Calculated properties

compound  space group  case  theory  remark  IP [eV]
Bi2ZnF12  P-1  (010) surface, ending in half a plane of F over Bi, half a plane of F and Zn, from the bulk band edges  r²SCAN+rVV10  -  11.0
Ca2Zr7O16  R-3  (01-12) surface, ending in O over O, O, Zr and Ca, from the bulk band edges  r²SCAN  -  7.4
monoclinic indium monoselenide (001)  C2/m, no. 12  terminated by Se over In, from the bulk band edges  HSE  -  5.7
Hg3MgS4 (110)  P-43m, no. 215  terminated by Hg2S2 over MgHgS2, from the bulk band edges  HSE  -  6.6
KAgSe  P4/nmm  (001) surface, ending in K over Se, from the bulk band edges  r²SCAN+rVV10  -  2.4
magnesium orthovanadate (130)  Cmce, no. 64  terminated by O (out of MgO2) over MgO (out of MgVO), half a plane of O, V (out of MgVO), O, MgO (out of MgO2) and O, from the bulk band edges  r²SCAN  -  8.7
Bi2NiMnO6  P21/c  (10-1) surface, ending in half a plane of O over half a plane of O, O, Bi2NiMn, O, 2 O, 2 O and O, from the bulk band edges  HSE  -  5.7
layered perovskite TiLaNaO4 (001)  -  terminated by Na over O, from the bulk band edges  r²SCAN  -  5.2
BiSbTe3 (100)  P21/m, no. 11  terminated by Te over SbTe, from the bulk band edges  r²SCAN+rVV10  -  5.1
Ba8AgBi5  I-4  (001) surface, ending in half a plane of Ag over 2 Ba, from the bulk band edges  HSE  -  3.2
FeBa2O4 (011)  P21/c, no. 14  terminated by O over BaO2, from the bulk band edges  HSE  -  5.1
WBi6O12 (11-20)  R-3, no. 148  terminated by Bi over O and BiO, from the bulk band edges  HSE  -  5.2
manganese(IV) selenite (001)  P21/c, no. 14  terminated by half a plane of Mn over O, from the bulk band edges  r²SCAN+U  -  8.2
IrSc6O12 (0001)  R-3, no. 148  terminated by 3 O over 3 O and 3 Sc, from the bulk band edges  r²SCAN  -  6.5
CsSmMnSe3  Cmcm  (010) surface, ending in Cs over 2 Se, from the bulk band edges  r²SCAN+rVV10  4f levels left out  3.4
iron trigallide (111)  P42/mnm, no. 136  terminated by Ga over 2 Ga, from the bulk band edges  HSE  -  4.7